Simulation summary

Crystal	Space group	Method	Theoretical energy gap [eV]
PN<sub>2</sub>H	P2<sub>1</sub>2<sub>1</sub>2<sub>1</sub>	HSE06	6.39